## LiGaRh$_{4}$O$_{8}$ (F-43m, cubic)
DFT-r2SCAN results
powder d$_{eff}$: 4.39 pm/V
d$_{max}$ for E(2ω) ∥ E(ω): 6.00 pm/V
index of refraction: 2.561
Miller's rule coefficient Δ: 0.026 pm/V